DFT results

DFT (r2SCAN) run on Ag2Ga3Al6 (space group R-3m) finished: electronic density of states near the Fermi level (within about 0.4 eV) = 0.331 states/eV per atom
DFT (PBEsol) run on Ta3FeS6 (space group P6322) finished: electronic density of states near the Fermi level (within about 0.4 eV) = 0.370 states/eV per atom, spin polarization around the Fermi energy = 1.97 %, maximum spin magnetic moment on a single atom = 0.436 μB
DFT (PBEsol) run on Nb3Au2 (space group I4/mmm), Y substituting for Au, 1 in 10 finished: electronic density of states near the Fermi level (within about 0.4 eV) = 0.710 states/eV per atom
DFT (PBEsol) run on NiAgS4 (space group P2/c), neutral S-on-Ni antisite, 24 atoms per supercell finished: electronic density of states near the Fermi level (within about 0.4 eV) = 0.504 states/eV per atom